Calculated properties

regular O atom (as a self-trapping site) near the interface of amorphous HfO2 on amorphous SiO2, a-HfO$_{2}$ side, 4.6 Å from interface 2, site with 2 Hf nearest neighbors by DFT-HSE06 (remark: one site in one model; a metastable level; the glass itself may hold the carrier; the defect moves or rebonds away from this site; not converged with the cell's size; this method missed its lab check) -> thermodynamic charge-state transition energy (+3/+2) measured from the valence band top of amorphous HfO$_{2}$ 0.92 eV, E$_{c}$ − E(+3/+2), amorphous HfO$_{2}$ 4.63 eV, thermodynamic charge-state transition energy (+3/+2) measured from the valence band top of amorphous SiO$_{2}$ 1.47 eV, E$_{c}$ − E(+3/+2), amorphous SiO$_{2}$ 6.00 eV